An O atom (bonded to 1 In, 1 Ga and 2 Zn; 2.86 Å from the defect) at interstitial H (charge +1; as a hydroxyl; nearest metals Zn at 2.4 Å, Ga at 2.5 Å, Ga at 2.5 Å, In at 2.6 Å and In at 3.0 Å) in low-density a-InGaZnO4 model with ρ = 5.53 g·cm⁻³ was studied in r2SCAN (remark: such values missed their lab check; a learned potential made the glass), where its ¹⁷O quadrupole coupling C_Q (eQV_zz/h) equals -3.39 MHz and its asymmetry parameter η of the electric field gradient tensor equals 0.64.

Within r2SCAN, an O atom (bonded to 3 In and 1 Ga at 2.10 to 2.41 Å) in amorphous In-Ga oxide (In:Ga = 3:1) (defect-free, quenched sample 4) (remark: such values missed their lab check; a learned potential made the glass) is found to have a ¹⁷O quadrupole coupling C_Q (eQV_zz/h) of 3.83 MHz and an asymmetry parameter η of the electric field gradient tensor of 0.21.